scandium niobate (ScNbO4) (space group C2/c, monoclinic) by BLYP (remark: doubtful: it includes the strain energy of another functional's geometry) -> E − E(P-4m2) -117.2 meV atom⁻¹